Calculated properties

HfO2:Gd (Pca2₁, 12.5% cation-site substitution, 3.12% of O sites vacant for charge balance), (111) epitaxial film, biaxial strain of 0%, alloy modelled by one Hf28Gd4O62 SQS, spatially uniform switching by oxygen transit through the metal planes, via Pbcm / HSE06 on r²SCAN+rVV10 geometries (remark: not checked against measurements) / polarization switching barrier: 203.9 meV per formula unit